Simulation summary

- tetragonal K₂ReICl₅ in I4mm: SevenNet-0 (machine-learned potential) (remark: doubtful: the cell and its end members may not have kept one structure) mixing energy relative to K₂ReI₆ and K₂ReCl₆ in the Fm-3m structure 10.57 meV atom⁻¹